We ran HSE06 on r2SCAN geometries on an O atom (neighbours Ga at 1.93 Å (which has 5 O), Zn at 2.15 Å (4 O), In at 2.23 Å (6 O), In at 2.23 Å (4 O); 2.47 Å from the defect) at an O vacancy (charge +2; the missing O was bonded to 1 In, 1 Ga and 1 Zn; nearest metals Ga at 2.1 Å, Zn at 2.1 Å, In at 2.5 Å, Ga at 3.0 Å and Zn at 3.4 Å) in amorphous-phase InGaZnO4 (remark: such values missed their lab check; a learned potential made the glass) and found that its NQCC C_Q for ¹⁷O is 3.04 MHz and its quadrupolar asymmetry parameter η_Q is 0.38.